First-principles data

* Tl4H3F, 2D form: DFT-PBE (remark: doubtful: the cell and its end members may not have kept one structure) energy of mixing from TlF and TlH as such sheets 5.483 meV/atom